Relaxed structures from a DFT study of interstitial C near the interface of SiO2 on the polar faces of 4H-SiC (model 3)

They can include metastable forms and reference structures, such as a clean host or a free molecule. Learned potentials proposed many of the starting structures, and made any amorphous part.

A periodic cell (C92H8O62Si119, charge +1, net moment 1 μB), relaxed in r2SCAN:
281
Lattice="11.0972 0 0 -0.4268 11.089 0 -0.2774 0.1456 26.3739" pbc="T T T"
C 3.334 7.499 0.539
C 4.136 4.497 0.613
C 0.049 0.082 0.711
C 8.043 0.822 0.677
C 5.032 1.55 0.72
C 10.146 3.05 0.732
C 7.143 3.784 0.694
C 1.172 5.254 0.734
C 0.314 8.241 0.675
C 5.519 9.701 0.714
C 1.979 2.216 0.784
C 9.289 5.999 0.786
C 6.327 6.736 0.768
C 2.419 10.432 0.819
C 8.464 8.98 1.044
Si 9.778 1.301 1.278
Si 6.741 2.049 1.331
Si 3.732 2.772 1.275
Si 8.85 4.26 1.339
Si 5.858 5.003 1.316
Si 2.898 5.756 1.254
Si 5.046 7.978 1.311
Si 2.075 8.662 1.316
Si 4.2 10.916 1.306
Si 0.74 3.523 1.356
Si -0.117 6.425 1.375
Si 8.018 7.228 1.397
Si 10.173 9.5 1.395
Si 7.18 10.225 1.405
Si 1.629 0.562 1.623
C 9.741 1.297 3.198
C 6.733 2.042 3.213
C 3.731 2.779 3.186
C 0.756 3.523 3.236
C 8.862 4.255 3.224
C 5.865 4.997 3.202
C 2.897 5.751 3.165
C -0.09 6.493 3.232
C 5.02 7.963 3.199
C 2.041 8.675 3.209
C 4.168 10.91 3.209
C 8.015 7.211 3.272
C 10.182 9.448 3.272
C 7.165 10.198 3.275
C 1.619 0.559 3.406
Si 5.444 3.275 3.839
Si 2.47 4.022 3.84
Si 4.595 6.235 3.839
Si 6.3 0.323 3.875
Si 3.347 1.066 3.901
Si 0.318 1.812 3.915
Si 8.447 2.525 3.851
Si 10.569 4.751 3.869
Si 7.578 5.481 3.868
Si 1.627 6.962 3.863
Si 9.722 7.719 3.889
Si 6.731 8.454 3.87
Si 3.748 9.186 3.857
Si 0.776 9.901 3.936
Si 8.883 10.678 3.888
C 8.446 2.524 5.743
C 5.45 3.27 5.731
C 2.471 4.018 5.737
C 4.595 6.231 5.731
C 3.741 9.186 5.75
C 6.303 0.311 5.758
C 3.333 1.06 5.779
C 0.329 1.803 5.789
C 10.58 4.76 5.754
C 7.583 5.483 5.752
C 1.619 6.967 5.752
C 9.729 7.712 5.771
C 6.728 8.443 5.755
C 0.77 9.912 5.808
C 8.881 10.663 5.772
Si 1.617 0.566 6.415
Si 9.723 1.299 6.399
Si 6.731 2.037 6.369
Si 3.749 2.788 6.383
Si 0.767 3.53 6.395
Si 8.872 4.255 6.373
Si 5.871 4.996 6.367
Si 2.896 5.737 6.383
Si -0.086 6.483 6.397
Si 8.015 7.213 6.381
Si 5.019 7.95 6.381
Si 2.047 8.683 6.415
Si 10.154 9.43 6.423
Si 7.164 10.165 6.386
Si 4.174 10.907 6.396
C 6.73 2.029 8.244
C 8.883 4.257 8.248
C 5.87 4.995 8.245
C 1.612 0.563 8.304
C 9.726 1.29 8.269
C 3.741 2.782 8.259
C 0.769 3.523 8.278
C 2.89 5.736 8.268
C -0.081 6.487 8.281
C 8.024 7.214 8.258
C 5.017 7.946 8.263
C 2.042 8.686 8.3
C 10.156 9.43 8.309
C 7.167 10.153 8.267
C 4.169 10.901 8.271
Si 10.998 0.067 8.947
Si 8.018 0.793 8.88
Si 5.012 1.546 8.887
Si 2.048 2.292 8.931
Si 10.156 3.012 8.891
Si 7.165 3.762 8.85
Si 4.16 4.499 8.899
Si 1.187 5.249 8.921
Si 9.309 5.989 8.892
Si 6.317 6.723 8.877
Si 3.314 7.45 8.93
Si 8.453 8.926 8.933
Si 5.454 9.669 8.895
Si 2.465 10.411 8.93
Si 0.338 8.206 8.958
C 8.013 0.777 10.75
C 7.171 3.76 10.71
C 5.003 1.541 10.768
C 2.052 2.296 10.837
C 10.157 2.998 10.767
C 4.152 4.497 10.787
C 1.179 5.248 10.815
C 9.326 5.99 10.773
C 6.326 6.723 10.75
C 3.305 7.442 10.834
C 8.465 8.913 10.842
C 5.452 9.661 10.774
C 2.463 10.414 10.822
C -0.105 0.072 10.855
C 0.345 8.216 10.876
Si 6.73 2.027 11.304
Si 8.889 4.253 11.325
Si 5.883 4.992 11.313
Si 9.676 1.299 11.448
Si 0.747 3.523 11.428
Si 8.033 7.166 11.444
Si 5.032 7.931 11.391
Si 7.164 10.145 11.402
Si 4.18 10.897 11.409
Si 1.615 0.567 11.457
Si 3.769 2.787 11.481
Si 2.873 5.71 11.475
Si -0.08 6.484 11.478
Si 2.059 8.705 11.506
Si 10.158 9.444 11.531
C 6.724 2.001 13.114
C 8.916 4.263 13.145
C 5.866 4.995 13.126
C 1.618 0.598 13.34
C 0.718 3.527 13.308
C 5.038 7.896 13.256
C 7.15 10.116 13.275
C 4.2 10.886 13.294
C 9.624 1.307 13.376
C 2.863 5.687 13.421
C -0.057 6.494 13.398
C 8.039 7.117 13.364
C 2.091 8.73 13.441
C 3.802 2.79 13.459
C 10.166 9.468 13.493
Si 6.333 0.335 13.794
Si 4.629 6.156 13.825
Si 6.75 8.354 13.847
Si 3.374 1.031 13.935
Si 0.252 1.804 13.865
Si 8.293 2.663 13.877
Si 5.656 3.312 13.904
Si 10.521 4.766 13.907
Si 7.544 5.277 13.889
Si 2.401 3.926 14.048
Si 1.657 7.005 14.043
Si 9.722 7.691 14.029
Si 3.867 9.16 13.984
Si 8.787 10.664 14.018
Si 0.818 10.001 14.086
C 7.175 3.742 15.118
O 6.45 0.533 15.415
O 4.797 5.992 15.429
O 0.117 1.879 15.48
O 10.216 4.821 15.542
H 9.701 7.654 15.512
O 6.724 8.227 15.471
O 3.445 0.843 15.558
O 4.242 9.101 15.62
O 2.077 3.652 15.686
O 1.779 7.21 15.681
O 1.029 10.249 15.733
O 8.463 10.659 15.653
H 7.179 3.733 16.201
Si 1.053 2.657 16.539
Si 5.568 8.68 16.51
Si 7.108 11.061 16.474
Si 2.421 0.168 16.613
Si 4.678 5.983 17.017
Si 10.531 4.88 17.125
Si 1.861 6.776 17.238
O 6.305 9.897 17.299
O 1.741 1.454 17.358
O 7.911 1.156 17.492
O 0.06 3.446 17.544
O 5.367 4.616 17.52
O 0.564 5.923 17.511
O 3.159 5.876 17.503
O 5.269 7.43 17.508
O 2.742 10.518 17.828
O 9.346 5.44 18.087
O 1.845 7.854 18.447
Si 7.576 1.675 18.958
O 6.96 3.168 18.965
Si 5.602 4.04 19.007
O 10.517 7.662 19.45
Si 2.629 10.495 19.441
Si 9.633 6.283 19.469
O 4.395 3.136 19.59
O 6.543 0.676 19.724
Si 0.927 8.208 19.745
O 8.963 1.713 19.798
O 5.752 5.387 19.871
O 3.91 9.592 19.907
O 1.208 9.809 19.888
O 8.163 6.687 19.98
O 3.092 0.886 20.11
O 10.413 5.269 20.483
Si 6.712 6.424 20.622
O 5.989 7.868 20.657
Si 3.833 2.166 20.766
Si 4.841 8.934 21.055
O 1.367 7.604 21.209
Si 6.283 0.623 21.332
Si 9.015 1.809 21.397
O 5.045 1.594 21.687
O 2.878 3.026 21.752
O 5.587 10.182 21.802
O 9.307 3.309 21.867
Si 10.323 4.56 21.924
O 10.188 0.893 22.018
O 7.621 1.238 22.024
O 6.987 5.611 22.018
O 3.856 8.106 22.02
O 2.804 5.668 22.11
Si 2.526 7.254 22.281
O 0.664 4.162 22.522
Si 2.28 4.229 22.638
O 9.592 5.553 22.975
O 9.076 9.696 23.081
Si 8.024 5.853 23.214
O 7.959 7.43 23.411
Si 9.625 11.184 23.389
O 2.196 7.613 23.881
O -0.012 11.197 24.069
O 2.71 4.157 24.218
Si 8.393 8.729 24.155
O 9.041 0.625 24.531
O 7.568 5.149 24.582
O 4.41 8.908 24.628
O 6.295 0.214 24.699
O 7.47 2.561 24.667
O 5.263 3.89 24.666
O 4.219 6.285 24.74
H 0.476 7.959 24.914
Si 3.406 7.669 25.019
O 7.092 9.159 24.985
Si 3.951 4.719 25.114
Si 7.627 1.052 25.193
Si 6.781 3.895 25.224
O 9.633 8.432 25.249
Si 5.595 9.796 25.276
Si 0.885 0.478 25.553
O 1.417 2.034 25.729
C -0.25 8.256 25.674
O 1.792 10.596 25.762
H 4.753 1.679 25.996
H 9.899 3.225 26.008
H 0.838 5.363 26.01
H 6.108 6.876 26.048
H 8.995 6.116 26.068

A periodic cell (C92H8O62Si119, charge +1, net moment 1 μB), relaxed in r2SCAN:
281
Lattice="11.0972 0 0 -0.4268 11.089 0 -0.2774 0.1456 26.3739" pbc="T T T"
C 4.14 4.52 0.598
C 3.286 7.495 0.599
C 5.508 9.649 0.646
C 8.031 0.799 0.669
C 5.039 1.546 0.695
C 1.989 2.195 0.743
C 10.14 3.028 0.728
C 7.149 3.78 0.678
C 0.054 0.105 0.763
C 1.171 5.219 0.75
C 9.316 5.999 0.789
C 6.331 6.73 0.751
C 8.523 8.979 0.798
C 2.413 10.434 0.822
C 0.404 8.142 0.857
Si 3.737 2.782 1.237
Si 9.77 1.285 1.283
Si 6.746 2.045 1.312
Si 0.731 3.51 1.348
Si 8.86 4.266 1.318
Si 5.864 5 1.299
Si 2.878 5.751 1.272
Si 5.02 7.952 1.291
Si 7.171 10.185 1.338
Si 4.196 10.902 1.272
Si -0.083 6.452 1.4
Si 8.033 7.215 1.362
Si 2.062 8.662 1.413
Si 10.275 9.453 1.359
Si 1.623 0.566 1.63
C 9.736 1.288 3.202
C 6.737 2.034 3.198
C 3.734 2.775 3.163
C 0.759 3.504 3.233
C 8.868 4.248 3.214
C 5.872 4.993 3.191
C 2.896 5.741 3.182
C 8.029 7.221 3.235
C 5.023 7.952 3.192
C 7.177 10.166 3.215
C 4.181 10.899 3.19
C -0.085 6.458 3.272
C 2.064 8.684 3.284
C 10.193 9.435 3.258
C 1.627 0.556 3.414
Si 6.315 0.306 3.839
Si 8.447 2.521 3.84
Si 5.448 3.269 3.821
Si 2.471 4.012 3.835
Si 7.587 5.483 3.842
Si 4.596 6.228 3.833
Si 6.734 8.441 3.846
Si 3.358 1.06 3.886
Si 0.317 1.801 3.914
Si 10.572 4.742 3.875
Si 1.624 6.953 3.882
Si 9.739 7.71 3.88
Si 3.764 9.182 3.871
Si 0.774 9.897 3.948
Si 8.891 10.656 3.86
C 6.314 0.3 5.735
C 8.447 2.52 5.737
C 5.453 3.264 5.719
C 2.473 4.007 5.737
C 7.589 5.482 5.736
C 4.599 6.225 5.73
C 6.733 8.435 5.74
C 3.342 1.052 5.772
C 0.331 1.794 5.79
C 10.583 4.743 5.763
C 1.624 6.959 5.77
C 9.732 7.704 5.77
C 3.756 9.182 5.762
C 0.771 9.909 5.82
C 8.88 10.652 5.757
Si 1.623 0.559 6.412
Si 9.723 1.289 6.387
Si 6.734 2.027 6.352
Si 3.754 2.78 6.375
Si 0.77 3.519 6.395
Si 8.874 4.248 6.366
Si 5.877 4.99 6.355
Si 2.901 5.727 6.383
Si -0.083 6.472 6.396
Si 8.02 7.208 6.372
Si 5.028 7.943 6.378
Si 2.055 8.678 6.416
Si 10.155 9.422 6.418
Si 7.169 10.155 6.372
Si 4.186 10.902 6.388
C 6.729 2.023 8.234
C 8.88 4.253 8.245
C 5.871 4.991 8.239
C 1.615 0.56 8.303
C 9.725 1.284 8.262
C 3.743 2.778 8.256
C 0.771 3.518 8.281
C 2.892 5.73 8.271
C -0.081 6.481 8.284
C 8.023 7.208 8.255
C 5.02 7.938 8.264
C 2.045 8.682 8.303
C 10.154 9.425 8.307
C 7.167 10.145 8.259
C 4.173 10.898 8.268
Si 7.164 3.756 8.844
Si 10.999 0.062 8.941
Si 8.018 0.785 8.871
Si 5.013 1.54 8.882
Si 2.051 2.287 8.931
Si 10.156 3.006 8.885
Si 4.163 4.493 8.898
Si 1.19 5.243 8.922
Si 9.309 5.984 8.89
Si 6.319 6.716 8.877
Si 3.317 7.443 8.931
Si 8.453 8.92 8.929
Si 5.455 9.662 8.892
Si 2.469 10.407 8.927
Si 0.34 8.201 8.955
C 8.008 0.774 10.742
C 7.165 3.758 10.705
C -0.108 0.07 10.85
C 4.999 1.54 10.764
C 2.05 2.294 10.836
C 10.153 2.996 10.762
C 4.15 4.494 10.788
C 1.179 5.246 10.818
C 9.323 5.988 10.773
C 6.323 6.719 10.752
C 3.303 7.439 10.837
C 8.461 8.91 10.841
C 5.448 9.656 10.774
C 2.461 10.412 10.819
C 0.342 8.215 10.873
Si 6.725 2.027 11.299
Si 8.882 4.252 11.322
Si 5.878 4.991 11.319
Si 9.67 1.298 11.442
Si 0.743 3.522 11.426
Si 8.027 7.165 11.449
Si 5.027 7.927 11.399
Si 7.158 10.143 11.401
Si 4.175 10.897 11.406
Si 1.611 0.566 11.455
Si 3.765 2.786 11.484
Si 2.872 5.709 11.485
Si -0.083 6.485 11.478
Si 2.054 8.704 11.507
Si 10.153 9.443 11.53
C 6.72 2.002 13.107
C 8.908 4.26 13.14
C 5.86 4.994 13.132
C 1.611 0.597 13.335
C 0.712 3.526 13.303
C 5.032 7.891 13.267
C 7.144 10.115 13.272
C 4.194 10.889 13.288
C 9.617 1.305 13.365
C 2.863 5.685 13.436
C -0.06 6.494 13.394
C 8.033 7.116 13.372
C 2.085 8.73 13.439
C 3.796 2.789 13.461
C 10.159 9.467 13.488
Si 6.326 0.338 13.789
Si 3.365 1.031 13.937
Si 0.243 1.804 13.859
Si 8.285 2.663 13.877
Si 5.651 3.31 13.907
Si 10.513 4.766 13.901
Si 7.539 5.274 13.896
Si 4.629 6.152 13.859
Si 6.743 8.357 13.857
Si 1.651 7.006 14.049
Si 9.718 7.691 14.032
Si 3.859 9.166 13.982
Si 8.781 10.666 14.015
Si 2.39 3.925 14.057
Si 0.81 10.002 14.085
C 7.168 3.74 15.122
O 6.446 0.548 15.403
O 0.095 1.877 15.47
O 10.196 4.824 15.526
O 4.823 5.967 15.464
H 9.703 7.658 15.514
O 6.707 8.244 15.48
O 3.427 0.844 15.558
O 4.231 9.133 15.613
O 8.458 10.671 15.646
O 2.051 3.649 15.688
O 1.768 7.211 15.683
O 1.011 10.253 15.727
H 7.172 3.734 16.206
Si 1.016 2.659 16.54
Si 5.553 8.726 16.514
Si 7.108 11.091 16.469
Si 2.399 0.173 16.614
Si 10.495 4.884 17.115
Si 4.685 6.032 17.061
Si 1.843 6.768 17.241
O 6.301 9.936 17.294
O 1.711 1.458 17.352
O 7.91 1.195 17.468
O 0.003 3.439 17.528
O 0.56 5.892 17.497
O 3.155 5.882 17.501
O 5.224 7.501 17.52
O 5.457 4.777 17.692
O 2.713 10.524 17.829
O 9.296 5.483 18.029
O 1.801 7.857 18.434
Si 7.587 1.67 18.956
O 6.997 3.172 18.989
Si 5.658 4.064 19.126
Si 9.595 6.262 19.45
O 10.471 7.646 19.434
Si 2.561 10.514 19.443
O 4.413 3.13 19.568
O 6.529 0.671 19.687
Si 0.874 8.216 19.73
O 8.979 1.65 19.779
O 1.13 9.825 19.849
O 3.815 9.595 19.93
O 8.136 6.648 20.015
O 3.038 0.914 20.091
O 5.851 5.248 20.198
O 10.415 5.174 20.35
O 5.869 7.869 20.585
Si 3.822 2.174 20.746
Si 6.706 6.495 20.744
Si 4.753 8.938 21.072
O 1.322 7.62 21.183
Si 6.267 0.615 21.297
Si 9.03 1.727 21.385
O 5.021 1.573 21.658
O 2.916 3.064 21.74
O 9.379 3.223 21.842
Si 10.355 4.505 21.819
O 5.549 10.182 21.768
O 10.122 0.723 21.998
O 7.588 1.253 21.987
O 2.787 5.712 22.095
O 3.773 8.158 22.089
O 7.008 6.122 22.295
Si 2.436 7.282 22.308
O 0.689 4.147 22.453
Si 2.294 4.262 22.617
O 9.646 5.583 22.773
O 8.61 9.724 23.057
Si 8.202 5.936 23.351
Si 9.489 11.065 23.408
O 1.972 7.576 23.878
O 8.462 7.334 24.069
Si 7.837 8.788 24.135
O -0.114 11.192 24.052
O 2.729 4.202 24.201
O 6.237 8.69 24.29
O 8.994 0.736 24.505
O 7.825 4.926 24.535
O 5.31 4.181 24.609
O 7.174 2.461 24.652
O 3.823 9.187 24.724
O 5.891 11.164 24.686
O 4.076 6.446 24.763
Si 3.932 4.854 25.093
Si 3.128 7.747 25.053
Si 5.284 9.724 25.143
Si 7.562 1.015 25.188
Si 6.783 3.904 25.198
Si 0.796 0.436 25.545
O 9.759 9.434 25.452
O 1.411 1.995 25.724
C 8.57 9.214 25.758
O 1.725 10.593 25.799
H 4.767 1.683 25.969
H 9.899 3.198 26.003
H 0.828 5.364 26.026
H 6.082 6.88 26.028
H 9.072 6.168 26.071
H 0.193 8.24 26.142

A periodic cell (C92H8O62Si119, charge -1, net moment 1 μB), relaxed in r2SCAN:
281
Lattice="11.0972 0 0 -0.4268 11.089 0 -0.2774 0.1456 26.3739" pbc="T T T"
C 4.12 4.471 0.623
C 3.324 7.483 0.586
C 0.035 0.053 0.703
C 8.055 0.804 0.681
C 5.04 1.524 0.714
C 10.138 3.032 0.738
C 7.136 3.771 0.702
C 1.162 5.231 0.748
C 5.541 9.67 0.717
C 1.964 2.183 0.768
C 9.28 6.002 0.804
C 6.309 6.711 0.807
C 0.334 8.176 0.772
C 2.431 10.412 0.831
C 8.399 8.97 0.922
Si 9.777 1.274 1.271
Si 6.748 2.025 1.314
Si 3.724 2.736 1.257
Si 0.736 3.507 1.34
Si 8.848 4.26 1.327
Si 5.843 4.983 1.322
Si 2.883 5.747 1.258
Si 5.041 7.99 1.317
Si 2.044 8.653 1.34
Si 10.174 9.437 1.328
Si 4.226 10.863 1.261
Si -0.106 6.468 1.359
Si 8.001 7.211 1.431
Si 7.141 10.214 1.444
Si 1.623 0.528 1.604
C 9.734 1.278 3.205
C 6.726 2.022 3.215
C 3.719 2.754 3.185
C 0.748 3.502 3.237
C 8.853 4.24 3.228
C 5.852 4.974 3.217
C 2.887 5.73 3.182
C 5.011 7.943 3.227
C 2.039 8.663 3.246
C 10.155 9.42 3.247
C 4.162 10.891 3.211
C -0.101 6.461 3.252
C 8.001 7.193 3.3
C 7.154 10.187 3.313
C 1.605 0.537 3.4
Si 8.439 2.507 3.839
Si 5.433 3.251 3.83
Si 2.46 4.003 3.83
Si 4.583 6.22 3.841
Si 6.285 0.305 3.875
Si 3.337 1.037 3.885
Si 0.311 1.792 3.903
Si 10.564 4.739 3.863
Si 7.567 5.463 3.868
Si 1.61 6.946 3.862
Si 9.719 7.697 3.881
Si 6.716 8.44 3.879
Si 3.741 9.173 3.861
Si 0.752 9.876 3.917
Si 8.877 10.653 3.877
C 8.435 2.509 5.747
C 5.437 3.252 5.737
C 2.459 4.001 5.742
C 4.584 6.214 5.745
C 6.29 0.299 5.771
C 3.319 1.043 5.78
C 0.319 1.788 5.79
C 10.569 4.74 5.764
C 7.572 5.464 5.764
C 1.608 6.95 5.765
C 9.719 7.696 5.78
C 6.717 8.428 5.773
C 3.733 9.173 5.767
C 0.753 9.897 5.808
C 8.873 10.647 5.779
Si 1.604 0.549 6.403
Si 9.713 1.283 6.39
Si 6.719 2.023 6.364
Si 3.734 2.77 6.375
Si 0.755 3.513 6.389
Si 8.862 4.238 6.37
Si 5.859 4.979 6.364
Si 2.883 5.721 6.38
Si -0.097 6.466 6.393
Si 8.005 7.197 6.378
Si 5.008 7.936 6.381
Si 2.034 8.669 6.407
Si 10.142 9.414 6.417
Si 7.154 10.152 6.38
Si 4.162 10.894 6.393
C 1.599 0.552 8.306
C 9.715 1.28 8.273
C 6.719 2.02 8.251
C 3.728 2.771 8.263
C 0.758 3.512 8.286
C 8.871 4.245 8.256
C 5.859 4.982 8.254
C 2.877 5.723 8.277
C -0.093 6.473 8.29
C 8.013 7.2 8.267
C 5.005 7.932 8.273
C 2.028 8.674 8.305
C 10.144 9.418 8.315
C 7.156 10.142 8.273
C 4.155 10.891 8.278
Si 10.985 0.056 8.941
Si 8.007 0.783 8.874
Si 4.999 1.536 8.882
Si 2.035 2.281 8.928
Si 10.145 3.002 8.89
Si 7.155 3.753 8.851
Si 4.147 4.488 8.896
Si 1.175 5.237 8.923
Si 9.298 5.977 8.895
Si 6.305 6.712 8.877
Si 3.3 7.439 8.928
Si 8.442 8.914 8.928
Si 5.441 9.658 8.889
Si 2.449 10.4 8.924
Si 0.326 8.193 8.956
C 8.001 0.771 10.748
C 7.162 3.755 10.718
C 4.988 1.535 10.769
C 2.037 2.29 10.844
C 10.145 2.993 10.775
C 4.139 4.491 10.792
C 1.167 5.241 10.827
C 9.316 5.981 10.785
C 6.314 6.715 10.756
C 3.291 7.435 10.841
C 8.454 8.904 10.844
C 5.438 9.653 10.773
C 2.443 10.405 10.822
C 10.977 0.064 10.857
C 0.331 8.207 10.885
Si 6.718 2.021 11.296
Si 8.881 4.248 11.335
Si 5.871 4.985 11.313
Si 9.664 1.293 11.443
Si 0.732 3.519 11.435
Si 8.02 7.158 11.445
Si 5.019 7.925 11.39
Si 7.152 10.137 11.388
Si 4.16 10.888 11.394
Si 1.598 0.561 11.456
Si 3.755 2.782 11.476
Si 2.862 5.704 11.48
Si -0.091 6.477 11.488
Si 2.043 8.697 11.508
Si 10.145 9.438 11.53
C 6.71 1.996 13.108
C 5.853 4.989 13.129
C 8.909 4.261 13.163
C 1.599 0.597 13.343
C 0.701 3.529 13.322
C 5.026 7.893 13.259
C 7.137 10.111 13.258
C 4.174 10.879 13.275
C 9.61 1.305 13.373
C 2.855 5.684 13.434
C -0.067 6.493 13.418
C 8.025 7.114 13.372
C 2.077 8.727 13.449
C 3.787 2.789 13.456
C 10.151 9.467 13.501
Si 6.306 0.322 13.755
Si 4.622 6.153 13.834
Si 6.737 8.356 13.842
Si 3.358 1.032 13.923
Si 0.234 1.805 13.871
Si 8.278 2.656 13.876
Si 5.641 3.304 13.901
Si 10.508 4.772 13.944
Si 7.529 5.271 13.895
Si 9.708 7.691 14.037
Si 3.853 9.158 13.982
Si 8.768 10.666 14.007
Si 2.387 3.924 14.055
Si 1.651 7.003 14.062
Si 0.808 10.001 14.093
C 7.158 3.729 15.117
O 6.371 0.481 15.372
O 4.813 5.995 15.438
O 3.43 0.869 15.545
O 0.086 1.892 15.486
H 9.682 7.663 15.521
O 6.716 8.256 15.467
O 10.211 4.862 15.591
O 4.228 9.105 15.619
O 8.427 10.681 15.638
O 2.059 3.653 15.694
O 1.798 7.203 15.7
O 1.035 10.256 15.741
H 7.165 3.713 16.199
Si 7.055 11.081 16.43
Si 1.025 2.666 16.548
Si 5.56 8.705 16.51
Si 2.426 0.187 16.612
Si 4.728 5.998 17.032
Si 10.547 4.919 17.184
O 7.771 1.266 17.349
Si 1.908 6.789 17.267
O 6.295 9.923 17.297
O 1.718 1.46 17.355
O 5.488 4.673 17.537
O 0.634 5.906 17.547
O 3.21 5.883 17.522
O 5.288 7.458 17.509
O 0.039 3.455 17.561
O 2.802 10.581 17.812
O 9.416 5.512 18.193
O 1.889 7.893 18.448
Si 7.571 1.653 18.878
O 7.117 3.213 19
Si 5.75 4.094 19.026
O 10.555 7.812 19.4
Si 2.685 10.577 19.431
O 4.511 3.201 19.548
Si 9.673 6.442 19.541
O 6.439 0.771 19.636
O 8.99 1.309 19.58
Si 0.975 8.313 19.744
O 1.237 9.92 19.826
O 5.881 5.437 19.89
O 3.906 9.617 19.899
O 8.188 6.827 20.017
O 3.193 0.97 20.092
O 5.984 7.972 20.614
Si 3.919 2.268 20.745
O 10.471 5.603 20.674
Si 6.737 6.551 20.666
O 9.649 3.225 21.035
Si 9.176 1.705 21.134
Si 4.85 9.027 21.084
O 1.416 7.748 21.21
Si 6.327 0.749 21.272
O 5.134 1.753 21.69
O 2.942 3.148 21.673
O 5.573 10.332 21.721
O 7.729 1.367 21.834
Si 10.363 4.443 21.786
O 10.304 0.965 21.992
O 3.881 8.19 22.049
O 2.766 5.763 22.122
O 6.928 5.839 22.114
Si 2.533 7.36 22.333
O 0.693 4.143 22.456
Si 2.298 4.293 22.615
O 9.109 9.737 22.672
O 9.337 4.774 22.978
Si 8.092 5.754 23.226
O 8.783 7.205 23.202
Si 9.646 11.136 23.297
Si 8.255 8.678 23.55
O 6.672 8.82 23.648
O 2.201 7.689 23.916
O -0.022 11.104 24.047
O 2.711 4.145 24.186
O 9.057 0.628 24.404
O 7.462 5.235 24.617
O 7.447 2.534 24.687
O 5.245 3.869 24.676
O 6.021 11.139 24.662
O 4.163 6.265 24.761
O 4.47 8.849 24.757
Si 3.934 4.705 25.123
Si 3.408 7.688 25.073
O 8.796 8.932 25.075
Si 5.959 9.522 25.129
Si 7.666 0.989 25.172
Si 6.769 3.889 25.23
Si 0.864 0.409 25.536
O 1.394 1.983 25.714
O 1.781 10.556 25.77
C 7.719 9.155 25.899
H 4.772 1.643 25.989
H 9.892 3.204 26.013
H 0.831 5.367 26.023
H 0.06 8.304 26.048
H 8.988 6.192 26.084
H 6.104 6.848 26.088
